Pm3̄n W(111)/P3̄m1 HfS₂(0001) interface by r2SCAN+rVV10 (remark: this method failed a lab check: work of separation) → work of separation 2.17 J/m²
Ni₂PrGe₂ (I4/mmm) by DFT-r2SCAN → shear modulus 53 GPa, Young's modulus 139 GPa
Fm3̄m Au(111)/Fm3̄m SrS(100) interface by r2SCAN+rVV10 (remark: this method failed a lab check: work of separation) → work of separation 0.878 J/m²
P-4m2 AlInAs2(100) [zincblende (110)] on Fm-3m SrF2(110) by r2SCAN+rVV10 with HSE06 band edges → valence offset (film less substrate) 6.21 eV, conduction offset (film less substrate) -1.46 eV
Ni₃Tc on top of a-ZrO₂ by DFT-r2SCAN (remark: a learned potential made the glass) → work function of the parted electrode 4.41 eV, unrelaxed work of separation 2.03 J/m²
Sr₃Hf on top of a-ZrO₂ by r2SCAN with HSE06 band edges (remark: a learned potential made the glass; doubtful) → hole barrier 4.36 eV
P4₂/mnm MoO₂(100)/R3̄c Ga₂O₃(011̄2) interface by r2SCAN+rVV10 (remark: this method failed a lab check: work of separation) → work of separation 2.20 J/m²
Cu(001)/Sr₂TiO₄(001) (K2NiF4 structure) by r2SCAN+rVV10 (remark: this method failed a lab check: a work of adhesion's change between two substrates) → work of separation 1.05 J/m², work of adhesion (at most twice the metal's surface energy) 1.05 J/m², contact angle 119 degrees
I4₁/amd BaCu₂O₂(001)/C2/c Ba₂ZnO₃(001) interface, fit 2 by r2SCAN+rVV10 → work of separation 1.53 J/m², shortest distance across 1.92 Å, interface dipole 0.396 eV
Fddd Ag₂SeO₄(011)/P4̄3n Ag₃PO₄(110) interface by r2SCAN+rVV10 → work of separation 0.862 J/m², shortest distance across 2.17 Å, interface dipole 0.574 eV
monolayer CF stacked on monolayer GeS by r2SCAN+rVV10 with HSE06 band edges (remark: this method failed a lab check: barrier for holes) → hole barrier from the lower sheet into the upper 3.48 eV
P4₃2₁2 ZnP₂(001)/C2/c BiVO₄(010) interface by r2SCAN+rVV10 → work of separation 0.859 J/m², shortest distance across 2.01 Å, interface dipole -0.578 eV
Fm-3m Pt(111) on P63/mmc WSe2(0001) by r2SCAN+rVV10 with HSE06 band edges (remark: this method failed a lab check: a barrier's change between two metals on one substrate) → electron barrier 0.879 eV, hole barrier 0.537 eV
monolayer TeO₂ stacked on monolayer WSeTe by r2SCAN+rVV10 with HSE06 band edges (remark: this method failed a lab check: barrier for holes) → hole barrier from the lower sheet into the upper 1.97 eV
Fm3̄m Ag(111)/Aem2 Ta₃S₂(010) interface by r2SCAN+rVV10 → work of separation 0.704 J/m², shortest distance across 2.62 Å, contact potential -0.378 eV
P2₁/c ZrO₂(111̄)/P6₃mc CdSe(101̄0) interface by r2SCAN+rVV10 → work of separation 0.648 J/m², shortest distance across 2.37 Å, interface dipole -0.713 eV